DFT results

clean β-Si₃N₄(0001) surface, O atom (in O2; bonded to O, and to Si of the surface) of reacted O3 (split into O (on Si) and O2 (on N and Si)), coverage = 0.67/nm2 | r2SCAN ΔSCF on r2SCAN+rVV10 geometries (remark: not checked against measurements; the surface is metastable, as it has a lower form; other products may be lower) | initial-state part of the O 1s shift (relative to O bonded to 2 O in gaseous O3) -7.01 eV
amorphous InGaZnO₄ cooled from the melt at 3 K/ps, O atom (bonded to 2 In, 1 Ga and 1 Zn at 1.88 to 2.25 Å), quenched, defect-free, sample ID 4 | HSE06 on r2SCAN geometries (remark: such values missed their lab check; a learned potential made the glass) | C_Q(¹⁷O) 2.10 MHz
oxygen vacancy with incorporated hydrogen near the interface between amorphous Al₂O₃ and the amorphous In₃GaZn₂O₈ beneath it, a-In₃GaZn₂O₈ side of interface 1, d = 2.6 Å | r2SCAN meta-GGA (remark: one site in one model; the passivant doesn't stay bonded at the defect; its depth differs with its charge; this method missed its lab check) | d(O-H), q = +3 1.003 angstrom | ν̃_harm(O-H), charge state +3 2937 cm⁻¹ | anharmonic O-H stretch LVM frequency, charge state +3 2498 cm⁻¹ | harmonic ν̃(O–D) for defect charge +3 2138 cm⁻¹ | O-D local vibrational mode (LVM) frequency with anharmonic correction, charge state +3 1913 cm⁻¹
amorphous gallium zinc oxide with an atomic Ga:Zn ratio of 1:5, Zn atom (bonded to 4 O; 3.73 Å from the defect) at an O vacancy (charge +2; the missing O was bonded to 1 Ga and 3 Zn; nearest metals Zn at 2.3 Å, Zn at 2.4 Å, Ga at 2.7 Å, Zn at 2.7 Å and Zn at 3.2 Å) | LAK on r2SCAN geometries (remark: such values missed their lab check; a learned potential made the glass) | C_Q(⁶⁷Zn) 15.4 MHz
gas-phase reaction HfCp2Cl2 + SiH(NH2)3 → HfHCp2Cl + SiCl(NH2)3, second reactant: a molecular model of a hydride on nitride; surface modeled: silicon nitride | ωB97M-V//ωB97X-D3(BJ) (remark: not checked against measurements) | ΔH of reaction at 298 K 51.9 kJ/mol | ΔGr at 1 bar and 100 °C 48.3 kJ/mol | ΔGr at 1 bar and 200 °C 47.3 kJ/mol | ΔGr at 1 bar and 300 °C 46.3 kJ/mol | ΔGr at 1 bar and 400 °C 45.2 kJ/mol
Si–O bond cleavage in SiF₃-OAs(OH)₂ (a cluster model of As-doped oxide) by HF₂⁻ in aqueous solution, with 3 extra explicit water molecules and 1 M etchant, via an associative route | r2SCAN-D4/SMD//B3LYP-D4 (remark: this method missed its lab check; the change with temperature is unreliable) | decadic logarithm of the Eyring–Polanyi rate per bond in s⁻¹ at 80 °C with etchant at 1 mol dm⁻³ 8.5
bare Cu(111) surface, Ru atom (in C5H5Ru; bonded to 5 C, and to 4 Cu of the surface) of the adsorbed product of the step RuCp2 → Ru(C5H5)* + C5H5*, coverage = 1.14/nm2 | r2SCAN ΔSCF on r2SCAN+rVV10 geometries (remark: its lab check passed, but had no case like this; its calibration, in a metal, may not carry over; the product may have lower forms; less sure for a transition metal in a compound) | Ru 3d5/2 BE (vs. EF, one-point calibration to experiment) 279.41 eV
gas-phase reaction HfCl3(NHiPr) → HfCl3(NH2) + propene | r2SCAN-D4//PBE0-D3(BJ) (remark: not checked against measurements) | enthalpy change of the reaction at 298 K 77.6 kJ/mol